Calculated properties

formula, space group, case, method, result, expt.
MoTa2Nb4, #12, -, r²SCAN, V/N 17.6 Å3/atom, -
InGa4AlN6, P3, -, LDA, V/N 11.8 Å3/atom, -
Mg2Hg2SSe3, #156, -, MACE-MPA-0 (machine-learned potential), Voigt–Reuss–Hill shear modulus 14.77 GPa; Hill Young's modulus E_H 39.70 GPa; elastic stiffness c11 63.01 GPa; elastic stiffness c12 35.43 GPa; elastic stiffness c13 28.32 GPa; elastic stiffness c33 70.96 GPa, -
TiTa7, P4/mmm, -, PBEsol+DMFT, largest lasting magnetic moment of any d shell in the paramagnetic regime 0.286 μ_B; maximum instantaneous local moment of a d shell 1.630 μ_B; mass enhancement factor 1.053, -
Hf2WCo3AlGe2, #6, -, HSE03, theoretical band-gap energy 0.00 eV, -
Pb3SnSe3Te, #38, -1% isotropic strain within the (001) plane, WC, elastic strain energy 1.930 meV atom⁻¹; mean in-plane stress (negative in compression) -1.050 GPa, -
perovskite KNiF3, Pm-3m, "+1.5% biaxial strain in the (001) plane, other dimensions held", TPSS, highest spin moment of any atom 1.618 μ_B, "unstrained KNiF3 (perovskite, Pm-3m): ordered moment = 1.9 μB (for Ni, neutron diffraction)"
CoPt4Ni3, #139, 1.5 GPa, PBEsol, V/N 12.8 Å3/atom, -
GeCO4, #82, -, vdW-DF-cx, lowest optical-branch frequency at the BZ center (negative for an imaginary mode) 204.4 cm^-1, -
Ag8Al3Ga3, #6, "Pm ordering, 42% unlike pairs", r²SCAN, V/N 16.8 Å3/atom, -
Rb3AsS4, #217, -, LDA, V/N 28.7 Å3/atom, -
Fe5Co4Ni, #123, -, r²SCAN, N(E) within ~0.2 eV of E_F 0.639 states/eV per atom; spin polarisation of the electronic states near the Fermi level -60.34 %; highest spin moment of any atom 2.999 μ_B, -